Calculated properties

Task: estimate the LDA result for TiCrRu5Ir in #38 (remark: doubtful: it includes the strain energy of another functional's geometry).
Answer: excess enthalpy over a mechanical mixture of P4/mmm TiCrIr6 and P4/mmm TiCrRu6 -17.07 meV/atom